{"formula": "Rh2PdAuNi4Ge4", "sg": "I4mm", "case": "+1.6% biaxial strain in the (001) plane, other dimensions held", "xc": "DFT (PBEsol)", "density of states within about 0.4 eV of the Fermi energy [states/eV per atom]": 0.340, "strain energy per atom [meV/atom]": 8.449, "mean biaxial stress (tension positive) [GPa]": 6.078}
{"formula": "VCuAs", "sg": "P4/nmm", "xc": "HSE06 hybrid DFT", "density of states within about 0.4 eV of the Fermi energy [states/eV per atom]": 0.415, "highest Γ-point phonon frequency of the simulation cell [cm-1]": 345.3}
{"formula": "orthorhombic AsCaMnPRh", "sg": "Imm2", "xc": "optB86b-vdW", "density of states within about 0.4 eV of the Fermi energy [states/eV per atom]": 0.542}
{"formula": "orthorhombic Ru5Ta", "sg": "Amm2", "xc": "r2SCAN+D3(BJ)-ATM+SOC", "density of states within about 0.4 eV of the Fermi energy [states/eV per atom]": 0.950}
{"formula": "monoclinic CoMnNi10", "sg": "C2/m", "xc": "HSE06 hybrid DFT", "density of states within about 0.4 eV of the Fermi energy [states/eV per atom]": 0.334, "near-E_F spin polarization [%]": -38.78, "largest on-site spin moment [μ_B]": 3.962}
{"formula": "triclinic V2Zn3", "sg": "P-1", "xc": "DFT (PBEsol)", "density of states within about 0.4 eV of the Fermi energy [states/eV per atom]": 0.708, "near-E_F spin polarization [%]": -2.55, "highest Γ-point phonon frequency of the simulation cell [cm-1]": 283.1, "largest on-site spin moment [μ_B]": 0.215}
{"formula": "tetragonal GeO4W", "sg": "I4_1md", "xc": "DFT-LDA", "density of states within about 0.4 eV of the Fermi energy [states/eV per atom]": 0.424}
{"formula": "orthorhombic CoRe2Sn3", "sg": "Cmmm", "xc": "vdW-DF-C09", "density of states within about 0.4 eV of the Fermi energy [states/eV per atom]": 0.960}
{"formula": "monoclinic IrRh2Si2", "sg": "C2/m", "xc": "AM05", "density of states within about 0.4 eV of the Fermi energy [states/eV per atom]": 0.250}
{"formula": "Al4HfZrN4", "sg": "P2/m", "xc": "r2SCAN+D3(BJ)", "density of states within about 0.4 eV of the Fermi energy [states/eV per atom]": 0.269, "energy relative to the composition-weighted average of Al2ZrN2 and Al2HfN2 in their R-3m forms [meV/atom]": 1.010}
{"formula": "rock-salt SSc", "sg": "Fm-3m", "xc": "r2SCAN-L", "density of states within about 0.4 eV of the Fermi energy [states/eV per atom]": 0.562}
{"formula": "monoclinic InLu2O6Sn3", "sg": "C2/m", "case": "-3% biaxial (010) strain at constant perpendicular cell length", "xc": "DFT (PBEsol)", "density of states within about 0.4 eV of the Fermi energy [states/eV per atom]": 0.130, "strain energy per atom [meV/atom]": 27.98, "mean biaxial stress (tension positive) [GPa]": -9.969}
{"formula": "cubic Fe2InTi", "sg": "Fm-3m", "xc": "r2SCAN meta-GGA", "remark": "doubtful", "density of states within about 0.4 eV of the Fermi energy [states/eV per atom]": 0.805, "near-E_F spin polarization [%]": -41.44, "largest on-site spin moment [μ_B]": 2.759}
{"formula": "Ba2SrSiCl2", "sg": "Immm", "xc": "DFT-LDA", "density of states within about 0.4 eV of the Fermi energy [states/eV per atom]": 0.378}
{"formula": "Ti3Au2In", "sg": "P4/mmm", "xc": "DFT (PBEsol)", "density of states within about 0.4 eV of the Fermi energy [states/eV per atom]": 1.126, "largest on-site spin moment [μ_B]": 0.000}
{"formula": "trigonal HfS4Se6Ti4", "sg": "P3m1", "case": "ε_[1-100] = -2.4%, uniaxial", "xc": "optB88-vdW", "density of states within about 0.4 eV of the Fermi energy [states/eV per atom]": 0.332}